Computed values

Formula  Space group  System  Functional  Result
fluorite-type LuH2  Fm-3m  +1.5% (110) biaxial strain, out-of-plane dimension fixed  PET-OMAD-S (machine-learned potential)  softest optical mode frequency at q = 0 (negative if unstable) 1034 1/cm
HfZrN  Cmmm  -1% uniaxial deformation along [010]  r2SCAN  softest optical mode frequency at q = 0 (negative if unstable) 32.57 1/cm
Ge3Si5  Amm2  +2% (100) biaxial strain, out-of-plane dimension fixed  PBEsol  softest optical mode frequency at q = 0 (negative if unstable) 78.27 1/cm
In4AsSb3  Amm2  -  PBEsol  softest optical mode frequency at q = 0 (negative if unstable) 29.50 1/cm
Zn4S3Te  P3m1  -  PBEsol+D3  softest optical mode frequency at q = 0 (negative if unstable) 32.08 1/cm
Ga3Al2P5  I-4m2  -  PBE  softest optical mode frequency at q = 0 (negative if unstable) 79.47 1/cm; ⟨ε_∞⟩ 9.580; directionally averaged long-wavelength refractive index 3.095
MgZn2O3  P3m1  -  rigid-ion Morse (force field)  softest optical mode frequency at q = 0 (negative if unstable) 57.53 1/cm
CaLuScTe2Se2  P2/m  -  PBEsol  softest optical mode frequency at q = 0 (negative if unstable) 63.25 1/cm